Sn3PbSe4 (space group #221) by HSE06 -> theoretical gap between the highest occupied and lowest unoccupied levels 0.000 eV
In2Ga4N3As3 (space group #8), S substitutional on As (4-fold site), x_S = 16.7% by PBEsol -> theoretical gap between the highest occupied and lowest unoccupied levels 0.000 eV